Crystal	System	Theory	Remark	Result
hydroxylated monoclinic HfO2(-111) surface (2.3 terminal OH/nm², 2.3 bridging OH/nm²)	N atom (in C10H31N5Ta; bonded to H, 2 C and Ta; donating an H bond to O) of reacted Ta(NMe2)5 (turned into C10H31N5Ta (with H from the slab, on Hf and O)), coverage 0.76 per nm²	r²SCAN ΔSCF on r²SCAN+rVV10 geometries	its lab check passed, but had no case like this; other products may be lower	N 1s core-level binding energy (CLBE, from the surface's pre-adsorption vacuum level, aligned to one measured peak) 404.62 eV
isolated Pd atom on substrate-free 1H-MoS2 single layer with a same-side S vacancy pair on nearest-neighbour sites of the upper face	where it lands from above, in a periodic sheet of 79 atoms	HSE06+rVV10 on r²SCAN+rVV10 geometries	-	E_HOMO − E_vac (atom side) -6.20 eV; E_LUMO vs. vacuum level on the side with the atom -4.61 eV
gas-phase DI process e⁻ + TiCl3(OCH2CF3) → 2e⁻ + TiCl3⁺ + OCH2CF3	-	r²SCAN-D4//ωB97X-D3(BJ)	not checked against measurements	thermochemical threshold E_th(0 K) 12.80 eV
amorphous SiO2 with 4.1 OH/nm²	band of the bend of OH bonded to Si (mixed with the Si-O stretch of OH bonded to Si; motion of the slab's own bonds; the lower in wavenumber of 2 such; one mode per cell) at the reacting site before the step O-SiHCl2* + H2O → O-SiHCl(OH)* + HCl (earlier: SiHCl3 binds at O-H and loses Cl as HCl), 1.5 nm² cell	r²SCAN+rVV10	such values missed their lab check in r2SCAN+rVV10; one small patch, and a learned potential made the glass	ω_harm 1062 cm-1